| crystal | symmetry | case | method | remark | result |
|---|---|---|---|---|---|
| Hf(CH3O)(MeCp) adsorbed on Hf/N-terminated HfN(100) | - | - | RPBE//rev-vdW-DF2 | the same calculation in rev-vdW-DF2 missed its lab check | formation energy ΔEf with respect to solid hafnium and gaseous CH4, H2O and H2 6.37 eV |
| trinickel silicide | Pm-3m, No. 221 | Ru_{i} diffusion | RPBE on r²SCAN geometries | not checked against measurements; a lower path may be missing | activation energy for migration within the (001) plane 0.95 eV; upper bound on the 3D migration barrier 1.26 eV; dissolution energy of Ru at the rate-limiting saddle point (reference: bulk ruthenium) 4.79 eV; interstitial migration energy Em along a path that never takes a substitutional site 1.18 eV |
| amorphous In-Ga mixed oxide with a molar In-to-Ga ratio of 2:1 | - | O atom (bonded to 2 In and 1 Ga; 3.80 Å from the defect) at interstitial H (charge -1; as a hydroxyl; nearest metals Ga at 2.5 Å, In at 2.6 Å, In at 2.7 Å, Ga at 2.8 Å and In at 3.5 Å) | r2SCAN | not checked against measurements; a learned potential made the glass; it may ionize in a larger cell; metals trap two of the electrons, and in HSE06 such forms are almost never as stable as charge +1; without the cell's charged background, about 0.2 eV higher per unit of positive charge; with the core hole its sign may differ | initial-state oxygen 1s core-electron binding energy minus its mean value in the film without defects -0.10 eV; ΔEB(O 1s, initial state) with respect to the same site in the defect-free cell 0.15 eV |
| hydroxylated monoclinic HfO2(-111) surface (2.3 terminal OH/nm², 2.3 bridging OH/nm²) | - | surface O atom (bonded to Hf, and to Zr of the adsorbate; 0.3 Å above the adsorbate-free surface's top heavy atom) beside the adsorbed product of the step O-H* + O-Zr(C5H5)(NMe2)2* → (O)2Zr(C5H5)(NMe2)* + HNMe2 (earlier: ZrCp(NMe2)3 binds at O-H and loses NMe2 as HNMe2), coverage 0.76 per nm² | PBEsol ΔSCF on r²SCAN+rVV10 geometries | its lab check passed, but had no case like this; the product may have lower forms | BE(O 1s) relative to E_vac of the surface prior to adsorption (single-line experimental calibration) 534.12 eV; EB(O 1s) − EB(substrate O 1s) -1.22 eV |
| amorphous In-Ga-Zn-O (In:Ga:Zn = 1:4:1) | - | Ga atom (bonded to 4 O; 2.97 Å from the defect) at interstitial H (charge +1; as a hydroxyl; nearest metals Ga at 2.4 Å, Ga at 2.4 Å, Ga at 2.8 Å, Zn at 2.9 Å and Ga at 3.0 Å) | LAK on r²SCAN geometries | such values missed their lab check; a learned potential made the glass | ⁷¹Ga NMR quadrupolar coupling parameter C_Q 11.9 MHz |
| scission of surface-bound HCOOH into surface-bound HCO and OH on Ir(111) predosed with Cl to 7.8 atoms/nm² | - | 1.03 nm² cell | rev-vdW-DF2 | the layer rearranges into a higher form than its reference, and a lower one may exist; the search may have missed a lower arrangement of the layer | C-O bond length in the transition state (breaking bond) 2.04 Å; imaginary frequency of the transition state (magnitude, rigid slab) 210 cm^-1; net Bader charge on the adsorbate in the activated complex -0.49 e; ZPE(TS) − ZPE(reactant state) -0.05 eV |
| SiO2/Ge(001) | - | Ge atom (bonded to 1 P at 2.40 Å and 3 Ge at 2.45 to 2.48 Å; bonded to the added P; 2.0 Å into the Ge from the interface) at a Ge dangling bond (backed by two Ge and one O) with P in place of the Ge (charge 0; 0.6 Å into the Ge from the interface) in a stack | HSE06 | one small model of the interface | IAO-derived net atomic charge q(Ge) in the ground state -0.04 e |
| WC | P-6m2 | Au migration by the vacancy mechanism, on C's site, paired with a vacancy of C | r2SCAN | not checked against measurements; the host rearranges differently round the pair and the lone vacancy | solute–vacancy binding enthalpy at 0 K (positive when the pair is bound) 0.85 eV |
| amorphous In-Ga-Zn-O (In:Ga:Zn = 2:3:1) | - | Ga atom (bonded to 4 O; 3.24 Å from the defect) at interstitial H (charge +1; as a hydroxyl; nearest metals Ga at 2.4 Å, Ga at 2.5 Å, Ga at 3.2 Å, Ga at 3.2 Å and In at 3.5 Å) | HSE06 on r²SCAN geometries | such values missed their lab check; a learned potential made the glass; includes a lasting rearrangement of the glass | ⁷¹Ga NMR quadrupolar coupling parameter C_Q 22.7 MHz |
| adsorbed CH3CH2CH2CH3 on Co/Si-terminated CoSi2(110) | - | - | rev-vdW-DF2 | this method missed its lab check | Ead (negative = bound) -0.45 eV; formation energy w.r.t. CH4(g) + H2(g) 1.51 eV |
| w-aluminum nitride | - | B_{Al}-Hf_{Al}, charge +1, atom: B with 4 N at 1.63 to 1.69 Å, part of the defect | r²SCAN ΔSCF | such values missed their lab check, which had only other elements | B 1s BE shift referenced to the boron-on-aluminum defect with charge 0 0.49 eV; initial-state contribution to the B 1s core-level shift relative to substitutional B on the Al site in charge state 0 0.49 eV; final-state contribution to the B 1s core-level shift relative to B on the Al site in charge state 0 0.00 eV |
| alpha-alumina | R-3c, No. 167 | As_{O}, net spin 0 μB at charge +3 and 1 μB at charge +2, in a metastable form at charge +3 | HISS + one-dimensional multiphonon theory with HSE06 coupling | it has rearranged away from the named sites; one charge is never the lowest (negative U); the repulsion is overstated; such values missed their lab check badly, and real capture can be far faster | σp(T = 300 K) for direct multiphonon capture of a hole at a defect of charge +2 2.1e-24 cm² |
| Sr-doped m-Hf0.25Zr0.75O2 (P21/c), 6.25 cat% Sr, with 3.12% compensating O vacancies | - | stress-free, one quasi-random Zr23Hf7Sr2O62 cell | r²SCAN+rVV10 | - | O effective coordination number 3.3; average bond length of O 2.138 Å |
| third transition state in the aqueous cleavage of the Si-O bond of Si(OH)3-OAs(OH)2 (a cluster model of arsenic-doped oxide) by two HF | - | 3 further explicit waters, etchant at 1 mol/L, its parts already together, associative path; at this point: Si-O breaks | ωB97M-V/SMD//B3LYP-D4 | - | Wiberg bond index (WBI) for the Si-O bond to the departing group 0.27; q_IAO(central Si) 1.92 e; q_IAO(leaving O) -0.80 e |
| adsorbate-free Ta(110) | - | C atom (in C8H13Pt; bonded to H and 2 C, and to 2 Ta of the surface) of reacted Pt(MeCp)Me3 (split into C8H13Pt (on Ta) and CH3 (on Ta)), coverage 0.81 per nm² | RPBE ΔSCF on r²SCAN+rVV10 geometries | its lab check passed, but had no case like this; other products may be lower | C 1s BE (vs. EF, one-point calibration to experiment) 284.08 eV |
| C54-TiSi2(001), restructured from the clean surface, after adsorbing 23.0 F per nm² | - | 1.57 nm² cell | RPBE//r²SCAN+rVV10 | a rebuilt layer, which a real surface needn't reach; r2SCAN+rVV10's magnetism here may be an artefact | Φ 5.47 eV; work function change relative to the unmodified surface 1.17 eV |